DFT results

Q: What does r²SCAN give for a Zn atom (bonded to 5 O; to 4 O without the defect; 2.49 Å from the defect) at interstitial H (charge +1; as a hydroxyl; nearest metals Zn at 2.5 Å, Zn at 2.5 Å, Ga at 2.7 Å, Zn at 2.9 Å and Zn at 3.3 Å) in a-GaZnO (Ga:Zn = 1:5) (remark: such values missed their lab check; a learned potential made the glass)?
A: The ⁶⁷Zn NMR quadrupolar coupling parameter C_Q is -17.7 MHz and the quadrupole asymmetry parameter η is 0.81.

Task: estimate the r²SCAN result for a Zn atom (bonded to 4 O; 2.41 Å from the defect) at interstitial H (charge -1; as a hydroxyl; nearest metals Zn at 2.4 Å, Zn at 2.5 Å, Zn at 2.5 Å, Zn at 2.5 Å and In at 3.1 Å) in amorphous In-Zn oxide (In:Zn = 1:2) (remark: such values missed their lab check; a learned potential made the glass; it may ionize in a larger cell; metals trap two of the electrons, and in HSE06 such forms are almost never as stable as charge +1; includes a lasting rearrangement of the glass).
Answer: ⁶⁷Zn NMR quadrupolar coupling parameter C_Q -19.0 MHz and quadrupole asymmetry parameter η 0.78